DFT results

DFT (PBEsol) gives HfTa₂WC₄ [Cm] a density of states within about 0.4 eV of the Fermi energy of 0.316 states/eV per atom, a Voigt–Reuss–Hill shear modulus of 221.6 GPa, a Young's modulus (Voigt–Reuss–Hill average) of 543.5 GPa, an ω_max(Γ) of the simulation cell of 695.7 cm-1, a polycrystalline Poisson's ratio ν (Hill average) of 0.226 and an isotropic aggregate VP of 6.558 km/s.
r2SCAN meta-GGA gives a neutral Au vacancy in Pd4AuAl [C2/m] (36-atom cell) a density of states within about 0.4 eV of the Fermi energy of 0.539 states/eV per atom.
r2SCAN meta-GGA predicts that a neutral Rh vacancy (next to 3 Ga, 4 La and 3 Rh) in La3Rh4Ga2 [C2/m] (27-atom cell) has a density of states within about 0.4 eV of the Fermi energy of 0.618 states/eV per atom.
HSE03 predicts that Sc₂Ag₃Ga₂ [C2/m] has a density of states within about 0.4 eV of the Fermi energy of 0.465 states/eV per atom.
MS0 gives Mo2GaC MAX phase [P63/mmc] a density of states within about 0.4 eV of the Fermi energy of 0.553 states/eV per atom.
r2SCAN meta-GGA predicts that Ag-site Cd in Ag₄Zn [C2/m] (1 in every 24 substituted) has a density of states within about 0.4 eV of the Fermi energy of 0.264 states/eV per atom.
HSE06 hybrid DFT gives a neutral Pd vacancy in Mg₃YPd₄ [P4/mmm] (supercell of 32 atoms) a density of states within about 0.4 eV of the Fermi energy of 0.316 states/eV per atom.
r2SCAN meta-GGA gives Sn-site Sb in SrIr₂GaSn [Cmme] (1 in every 6 substituted) a density of states within about 0.4 eV of the Fermi energy of 0.419 states/eV per atom.